DFT results

[r2SCAN meta-GGA] L21 Pd2MnAl, (111) face, terminated by Mn over Pd and, on the other side, terminated by Pd over Al: mean surface energy = 1.64 J/m², mean tensile surface stress averaged over directions = 2.2 N/m